DFT results

Calculations on the band of the O-H stretch of weakly hydrogen-bonded OH bonded to Si and Sn (one mode per cell) at the reacting site after the step Sn-O-H* + HfCl4 → Sn-O-HfCl3* + HCl (earlier: SnCl4 binds at O-H and loses Cl as HCl, then H2O replaces the grafted group's Cl with OH, releasing HCl (three times)) on alpha-cristobalite SiO₂ (101) surface carrying 4.9 × 10¹⁴ single silanols/cm² (in-plane cell area of 1.6 nm²) with r²SCAN+rVV10 (remark: not checked against measurements; the product may have lower forms) yield a surface-normal component of the infrared intensity per cell of 2.5 km/mol.